First-principles data

crystal, space group, case, theory, energy of substitution [eV]
TaNbW2Se8, P3m1, "In substituting for W (site 2 of 2), 1 in 8", rVV10, 3.44
A15 niobium-tin, "Pm-3n, #223", "lanthanum dopant on a niobium site, 1 in 24", PET-OMAD-S (machine-learned potential), 1.49